DFT results

In3Ga4Sb4As3 [R3m] by r2SCAN -> volume per atom 28.8 Å³/atom
MnAl₂TiO₆ [R3, No. 146], biaxially strained by -0.5% in the (0001) plane by rigid-ion Morse (force field) (remark: not the ground state) -> strain-induced change in total energy 0.697 meV per atom, direction-averaged in-plane stress σip (positive for tension) -2.333 GPa
CuInSnTe₄ [I-4, No. 82] by r2SCAN (remark: doubtful) -> average electron effective mass 0.10 m_0
Ti₂FeIr₂PdTl₂ [P-4m2, No. 115] by r2SCAN (remark: without LO-TO splitting) -> highest-frequency Γ mode without LO–TO splitting 248 cm⁻¹
Co₂AuSn [P4/mmm, No. 123], biaxially strained by -2% in the (100) plane by LDA -> N(E) within ~0.2 eV of EF 0.933 states/eV per atom, average vF 2.001 10⁵ m/s, near-EF spin polarization -49.01 %, max. atomic spin moment ms 0.561 μ_B, strain-induced change in total energy 11.83 meV per atom, direction-averaged in-plane stress σip (positive for tension) -7.009 GPa
Nb5B6 [Cmmm], +0.5% biaxial strain in the (001) plane by MACE-MPA-0 (machine-learned potential) -> volume per atom 11.0 Å³/atom
PdAl₂ [Fm-3m, No. 225], biaxially strained by -1.5% in the (110) plane by r2SCAN-L -> volume per atom 17.0 Å³/atom
Cs₄Au₂BiP [Amm2, No. 38] by TM -> volume per atom 37.7 Å³/atom
BaLiZnAl [R3m, No. 160], in the BaCuZnAl lattice by GAM -> N(E) within ~0.2 eV of EF 0.572 states/eV per atom, average vF 4.429 10⁵ m/s
Rb₂CuAuI₆ [I4/mmm, No. 139] by vdW-DF-C09 -> E_form -1.08 eV/atom
LaScAl₂O₆ [Imm2, No. 44], biaxially strained by +1.6% in the (001) plane by r2SCAN -> calculated direct gap Eg,dir 4.223 eV
C₆H₈O₄ [P1, No. 1], under 2 GPa by DD-r2SCANH -> calculated direct gap Eg,dir 6.961 eV